Calculated properties

We ran LAK on r²SCAN geometries on an In atom (bonded to 6 O; 3.57 Å from the defect) at an O vacancy holding one H (charge +1; as H on metal; the missing O was bonded to 2 In and 1 Ga; nearest metals Ga at 1.9 Å, In at 2.0 Å, In at 2.1 Å, Ga at 3.4 Å and In at 3.6 Å) in amorphous indium-gallium oxide (2:1 In:Ga) (remark: such values missed their lab check, which had only other elements; a learned potential made the glass; the sign means little, as η is near 1) and found that its ¹¹⁵In quadrupolar coupling constant C_Q is -161 MHz. When tetrakis(dimethylamido)hafnium adsorbed on a full inhibitor layer of butyltrihydroxysilane (bound by Si(nBu)(OH)3 + NH2* → SiC4H11O3* + NH3; 3.4 per nm²) on amorphous Si3N4, surface groups: 4.3 NH2/nm² + 4.3 NH/nm² (1.16 nm² supercell, gas pressure 10 Pa) is calculated with transition-state theory on r²SCAN+rVV10 (remark: not checked against measurements; one patch of a glass that a learned potential made; the slab has a lower form; with estimated vibrations), the log10 of the equilibrium fractional coverage of the molecular (non-dissociated) precursor state at 250 °C, ignoring its reactions is -8.4. We ran scalar-relativistic MP2 on an isolated neutral He–Tc atom pair (lowest state found, E(AB) − E(A) − E(B)) (remark: not checked against measurements) and found that its energy relative to the separated atoms at R = 0.07 Å is 10160.8 eV, its energy relative to the separated atoms at R = 0.1 Å is 5924.7 eV, its energy relative to the separated atoms at R = 0.125 Å is 4095.9 eV, its energy relative to the separated atoms at R = 0.15 Å is 2966.7 eV, its energy relative to the separated atoms at R = 0.2 Å is 1732.5 eV and its energy relative to the separated atoms at R = 0.25 Å is 1125.2 eV. When the gas-phase reaction Ti(nPr)(OMe)3 → Ti(OMe)3 + nPr is calculated with PBE0-D3(BJ), the Ti-C internuclear distance to the outgoing ligand in the undissociated reactant is 2.081 angstrom, the total WMBO to the leaving ligand is 0.85, the relaxed bond force constant k_relaxed for the bond that dissociates is 191 N/m, the Bader charge of the leaving ligand in the reactant is -0.44 e and the non-ZPE-corrected dissociation energy to fragments in their unrelaxed geometries is 280 kJ/mol. When a Rh monomer on bare InAs(110) is calculated with HSE06//r²SCAN+rVV10 (remark: the same calculation in r2SCAN+rVV10 missed its lab check on barriers; the adatom is metastable, as it's lower once it enters or rearranges the surface; it lies within the top layers, so is no ordinary adatom), the lowest hopping diffusion barrier is 0.497 eV and the ΔE_hop, second easiest direction is 1.204 eV. When the aqueous species NbOF4(H2O)⁻ (distorted octahedral structure, 2S + 1 = 1) is calculated with B3LYP-D4/C-PCM with no outer waters, the highest vibrational wavenumber in the harmonic approximation is 3833 1/cm. We ran harmonic transition-state theory on rev-vdW-DF2 on *CCHC(C)O + *O → *CCC(C)O + *OH on Mo(110) (remark: this method missed its lab check on barriers) and found that its log10 of the forward rate coefficient in s⁻¹ per surface site at 200 °C, for unit coverages of the reactants is -7.9, its log10 of the forward rate coefficient in s⁻¹ per surface site at 300 °C, for unit coverages of the reactants is -4.2, its log10 of the forward rate coefficient in s⁻¹ per surface site at 400 °C, for unit coverages of the reactants is -1.7 and its common logarithm of the rate constant of the back reaction in s⁻¹ per site, at 300 °C and unit coverages is 5.8. When a pair made of substitutional Sn on the In site and an In monovacancy in IGZO (InGaZnO4) in P2/m (Ga and Zn ordered in rows, charge -1, spin 1/2, on the In site with 6 O at a mean 2.19 Å and the In site with 6 O at a mean 2.19 Å, about C1 symmetry, nucleus: O with 1 Zn at 2.02 Å and 2 In at 2.23 Å, with the most spin) is calculated with r²SCAN on HSE06 geometries, the ¹⁷O NQCC is -12.3 MHz and the Voronoi spin population of the atom is 0.798 electrons. We ran r²SCAN on r²SCAN+rVV10 geometries on an F atom (bonded to Hf; F-Hf 1.88 Å; one of 3 alike) of intact adsorbed HfF4 on Cl-terminated Si(100)-(2×1) (one Cl per dimer atom) (θ = 0.85 nm⁻²) (remark: at best metastable, as a reacted form is lower) and found that its net Bader charge of the fluorine atom in the ground state is -0.67 e, its Bader charge on core-ionised F, counting the hole's positive charge is 0.06 e, its Bader electrons gained by the adsorbate upon core-hole creation (overestimates the charge transfer) is 0.12 and its range of initial-state F 1s core-level shifts among like atoms (max − min) is 0.16 eV. We ran r2SCAN meta-GGA on nitrogen substituting for oxygen in amorphous indium gallium zinc oxide (In:Ga:Zn = 2:1:2) (O site originally coordinated by Zn (1.98 Å) and two In (2.08 and 2.09 Å)) (remark: a learned potential made the glass; not checked against measurements, and a related check on crystals missed; a single hole may be bound too weakly; one site in one model) and found that its effective two-electron correlation energy (U_eff) is 0.64 eV. When HfO2 (polar orthorhombic, Pca2_1) co-doped with Y on 3.12% and Sc on 3.12% of cation sites, with charge-compensating vacancies on 1.56% of the O sublattice (zero pressure, single Hf30YScO63 SQS realization, uniform (no nucleation or domain walls) switching via Pbcm with through-plane O displacement past the cations) is calculated with r²SCAN+rVV10, the average anion displacement relative to the cations is 0.701 angstrom and the Z* of an anion averaged over its travel is -2.03 e. We ran r²SCAN on r²SCAN+rVV10 geometries on a freestanding (111)-oriented film of cubic HfO2 (P-43m, 5 cation layers thick) (at -4.5% biaxial strain, bare, held to its symmetry) (remark: not checked against measurements; keeps its phase only while its symmetry is held) and found that its surface energy γ (mean of both faces, relative to the equally strained crystal) is 0.81 J/m2, its energy difference ΔE relative to the undeformed monoclinic (P21/c) bulk crystal is 491.1 meV per cation and its vacuum level (VL) offset of the +P face with respect to the −P face is 0.37 eV. We ran ωB97M-V//ωB97X-D3(BJ) on the gas-phase dissociative electron attachment e⁻ + AcOnBu → CH3CH2CH2CH2OCO⁻ + CH3 (parent molecule: butyl acetate) (remark: not checked against measurements) and found that its thermochemical reaction threshold ΔE(0 K) is 2.62 eV. When wurtzite-type Al0.83Sc0.17N with gadolinium substituted on 2.08% of the cation sites (fully relaxed Al39Sc8GdN48 supercell, one special quasi-random structure) is calculated with DFT (PBEsol), the c-axis longitudinal acoustic velocity with piezoelectric stiffening is 9.21 km/s. We ran r²SCAN+rVV10 on the etch step HBr(g) → Br (on 2 Zr) + H (on 1 O) (HBr splitting its H-Br bond, starting over Zr and O) on bare monoclinic ZrO2(001) (1.07 nm² cell) (remark: the surface is metastable, as it has a lower form; charges from the smooth valence density) and found that its q_Bader summed over the atoms from the gas (adsorbed product state) is -0.02 e. We ran r²SCAN on r²SCAN+rVV10 geometries on the reaction Si-O + HCl → Si-Cl + H-O of one molecule with one Si-O bond in amorphous Si2N2O (at one 1.64 Å bond picked as typical, with the attacked Si bonded to 1 O and 3 N, and the leaving O to 2 Si at an angle of 126° to the bond) (remark: the same calculation in r2SCAN+rVV10 missed its lab check on reaction energies; a learned potential made the glass; other bonds change too) and found that its reaction energy ΔE referenced to the isolated molecule and the bare glass, negative if favorable is 1.53 eV. When wurtzite AlN with B on 16.7% of the cation sites, with the dopants filling whole columns along c (stress-free, Al40B8N48 cell) is calculated with r2SCAN meta-GGA (remark: the same calculation in r2SCAN+rVV10 missed its lab check), the k_t² is 5.3 %. When substitutional H on the O site in ordered Hf0.5Zr0.5O2 in Cmmm (at the 4g position coordinated by 1 Hf and 2 Zr atoms, mean bond length 2.10 Å) is calculated with DD-RSH-CAM (remark: the carriers may be the host's own; this method missed its lab check on levels), the emission bandwidth at 300 K for hole capture by a center of charge 0 is 0.73 eV. We ran HSE06 on r²SCAN+rVV10 geometries on monoclinic (P21/c) ZrO2 with Ga on 3.12% of the cation sites and Nb on 3.12% of the cation sites (stress-free, one quasi-random Zr30GaNbO64 cell) (remark: not checked against measurements) and found that its shift of the highest occupied level from its position in the polar Pca2_1 phase, using anion alignment is 0.00 eV and its CBO with respect to the polar Pca21 phase, aligned at the anions is -0.05 eV. We ran r²SCAN+rVV10//rev-vdW-DF2 on the reaction AlH(CH3)* → AlH* + CH3* on Al-terminated Al3Ta(110) (remark: this method puts whole depositions too far uphill) and found that its reaction energy with each species adsorbed separately is 0.95 eV. We ran r²SCAN-D4//ωB97X-D3(BJ) on the gas-phase dissociative ionization e⁻ + GaMe2(nBu) → GaMe2 + nBu⁺ (rearranged) + 2 e⁻ (remark: not checked against measurements) and found that its thermochemical reaction threshold ΔE(0 K) is 9.91 eV. We ran r2SCAN meta-GGA on Ru segregant at the Ti-terminated Rh(111)/TiN(111) coincidence interface (A = 1.00 nm² per solute, coincidence lattice of 16:13 surface meshes, azimuthal rotation 13.9°, TiN strained by -0.4% and -0.4%) (remark: not checked against measurements; an idealized interface, with no sites tried inside the TiN) and found that its E_seg at the most favorable segregation site, relative to a substitutional site in bulk Rh (negative if bound) is 0.10 eV. We ran rev-vdW-DF2 on MoO2Br bound to the silicon-terminated (10-11) face of hexagonal-phase MoSi2 (remark: this method missed its lab check on binding energies) and found that its harmonic Gibbs free energy of adsorption at 10 Pa and 200 °C is -3.30 eV, its harmonic Gibbs free energy of adsorption at 10 Pa and 300 °C is -2.99 eV and its harmonic Gibbs free energy of adsorption at 10 Pa and 400 °C is -2.69 eV. We ran harmonic transition-state theory on RPBE//rev-vdW-DF2 on the Langmuir–Hinshelwood step IrH* + H* → Ir* + H2* on the Al/Ir-terminated (110) face of IrAl (remark: no saddle was found on the path) and found that its log10 of the forward rate coefficient in s⁻¹ per surface site at 200 °C, for unit coverages of the reactants is 5.7, its log10 of the forward rate coefficient in s⁻¹ per surface site at 300 °C, for unit coverages of the reactants is 7.6, its log10 of the forward rate coefficient in s⁻¹ per surface site at 400 °C, for unit coverages of the reactants is 8.9 and its common logarithm of the rate constant of the back reaction in s⁻¹ per site, at 300 °C and unit coverages is 13.1.